DFT results

Q: What does PBE+D2 give for titanium-site tin in TiMoS2Te2 (P3m1) (substituted fraction x = 1/4) (remark: doubtful: it includes the strain energy of another functional's geometry)?
A: The substitution energy E_sub is 3.04 eV.

Task: estimate the DFT-PBE result for Mn substituting for Ni in NiSi2 (Fm-3m) (1 in 8) (remark: doubtful: it includes the strain energy of another functional's geometry).
Answer: substitution energy E_sub -0.08 eV

Task: estimate the MACE-MPA-0 (machine-learned potential) result for In substituting for W in WTaSeTe3 (P3m1) (1 in 4) (remark: doubtful: it includes the strain energy of another functional's geometry).
Answer: substitution energy E_sub 1.57 eV

Task: estimate the MACE-MPA-0 (machine-learned potential) result for indium-site silicon (site 3 of 6) in In3As2Sb (Pm) (substituted fraction x = 1/12).
Answer: substitution energy E_sub 1.20 eV

Task: estimate the DFT-PBEsol result for O substituting for N in Hf3ZrC2N2 (I4/mmm) (1 in 8).
Answer: substitution energy E_sub -1.54 eV

Task: estimate the PET-OMat-S (machine-learned potential) result for W substituting for Nb in Ti2TaNbRu4 (R-3m) (1 in 4).
Answer: substitution energy E_sub 1.01 eV

Q: What does DFT-PBEsol give for antimony-site germanium in orthorhombic zinc monoantimonide (Pbca) (substituted fraction x = 1/16)?
A: The substitution energy E_sub is 0.52 eV.

Task: estimate the DFT (LDA) result for selenium-site phosphorus in WTaS3Se (P3m1) (substituted fraction x = 1/4) (remark: doubtful: it includes the strain energy of another functional's geometry).
Answer: substitution energy E_sub 1.23 eV

Q: What does DFT-PBE give for Cr substituting for Mo in WMoS4 (P-6m2) (1 in 4) (remark: doubtful: it includes the strain energy of another functional's geometry)?
A: The substitution energy E_sub is 0.86 eV.

Q: What does PET-OMat-S (machine-learned potential) give for scandium-site magnesium (site 3 of 3) in ordered Sc0.875Al0.125N (Cmmm) (substituted fraction x = 1/14)?
A: The substitution energy E_sub is 3.00 eV.

Task: estimate the SevenNet-l3i5 (machine-learned potential) result for oxygen-site fluorine (site 1 of 4) in Sr3Ti2SnO9 (P4/mmm) (substituted fraction x = 1/18).
Answer: substitution energy E_sub -0.53 eV

Q: What does DFT-PBEsol give for tin-site antimony in ordered Sn0.25Si0.25Ge0.5 (R3m) (substituted fraction x = 1/7)?
A: The substitution energy E_sub is 0.54 eV.

Task: estimate the r2SCAN+rVV10 result for Pb substituting for Li (9-fold site) in hexagonal Li3Sb (P63/mmc) (1 in 18).
Answer: substitution energy E_sub 2.28 eV

Q: What does PET-OMat-S (machine-learned potential) give for carbon-site chlorine (site 2 of 3) in ZrTa4C5 (R-3m) (substituted fraction x = 1/20)?
A: The substitution energy E_sub is 2.39 eV.

Task: estimate the MS2 result for germanium on a lattice site (site 1 of 2) in graphite (carbon) (P63/mmc) (substituted fraction x = 1/36) (remark: doubtful: it includes the strain energy of another functional's geometry).
Answer: substitution energy E_sub 5.95 eV

Q: What does DFT-PBEsol give for indium-site lead in InSe (indium monoselenide) (Pnnm) (substituted fraction x = 1/16) (remark: doubtful)?
A: The substitution energy E_sub is 0.37 eV.

Q: What does PET-MAD-S 1.6 (machine-learned potential) give for phosphorus-site selenium (site 9 of 10) in Ga10AlInP10As2 (P1) (substituted fraction x = 1/10)?
A: The substitution energy E_sub is 0.57 eV.

Q: What does DFT-r2SCAN give for C substituting for N (site 2 of 2) in In3NP2 (Pm) (1 in 4)?
A: The substitution energy E_sub is 2.22 eV.

Q: What does DFT (LDA) give for oxygen-site bromine (site 1 of 4) in ordered YTa0.5Nb0.5O4 (C2) (substituted fraction x = 1/16) (remark: doubtful: it includes the strain energy of another functional's geometry)?
A: The substitution energy E_sub is 5.89 eV.

Q: What does DFT-r2SCAN give for zirconium-site tantalum in ZrTi2N3 (P-3m1) (substituted fraction x = 1/4)?
A: The substitution energy E_sub is 1.60 eV.

Task: estimate the DFT-PBEsol result for lithium-site lead in LiAgF2 (I-42d) (substituted fraction x = 1/8) (remark: doubtful: it includes the strain energy of another functional's geometry).
Answer: substitution energy E_sub 2.61 eV

Task: estimate the MACE-MPA-0+D3(BJ) (machine-learned potential) result for selenium-site bismuth (next to 3 Mo) in ordered Mo0.5W0.5Se2 (P-6m2) (substituted fraction x = 1/16).
Answer: substitution energy E_sub 1.74 eV

Q: What does DFT-r2SCAN give for sulfur-site chlorine (site 4 of 5) in ordered BaSe0.75S1.25 (P1) (substituted fraction x = 1/15) (remark: doubtful)?
A: The substitution energy E_sub is -0.97 eV.

Task: estimate the MACE-MPA-0 (machine-learned potential) result for tin-site arsenic (8-fold site) in Ba5Sn3 (Fmmm) (substituted fraction x = 1/12).
Answer: substitution energy E_sub -0.82 eV